Within DFT (PBEsol), the (100) surface of SrRuSn3 (I4mm) (4.8 Å film) is found to have a WF of 3.88 eV. The (100) surface of NaCa3Bi2H (Immm) (11.5 Å film) was studied in DFT-LDA, where its WF equals 3.41 eV. The (0001) surface of NiSnSb (R-3m) (7.0 Å film) was studied in DFT-LDA, where its WF equals 4.52 eV. Within DFT (PBEsol), the (110) surface of WAu (Pm-3m) (18.1 Å film) is found to have a WF of 5.15 eV. Within hybrid DFT (HSE06), the (100) surface of Pd5Au (C2/m) (6.8 Å film) is found to have a WF of 5.42 eV. Within DFT (PBEsol), the (110) surface of NbMnRuIr (F-43m) (4.4 Å film) is found to have a WF of 4.55 eV. Within r2SCAN+SOC, the (010) surface of La6PtSe5 (C2/m) (19.1 Å film) is found to have a WF of 2.48 eV. The (11-20) surface of SrPt2Si (P6222) (7.2 Å film) was studied in r2SCAN+SOC, where its WF equals 3.75 eV. Within DFT (r2SCAN), the (110) surface of V5Se4 (I4/m) (6.5 Å film) (remark: doubtful) is found to have a WF of 3.75 eV. The (110) surface of RhCoNiAl3 (P4mm) (4.1 Å film) was studied in DFT (r2SCAN) (remark: doubtful), where its WF equals 4.82 eV. Within WC, the (10-10) surface of Sc3Ru3Ge2Si (P-62m) (6.0 Å film) is found to have a WF of 3.63 eV. The (100) surface of IrIn (C2/m) (12.0 Å film) was studied in DFT (PBEsol) (remark: doubtful: the cells may differ in a second way, such as a distortion that only some of them made, so their differences needn't come from the stated change), where its WF equals 4.13 eV.